Formula, Space group, Case, Method, E_strain [meV per atom], "Average in-plane normal stress (+ tensile, − compressive) [GPa]"
Sn2AlLiO6, R3, -1.2% biaxial strain in the (0001) plane, rigid-ion Morse (force field), 3.618, -4.623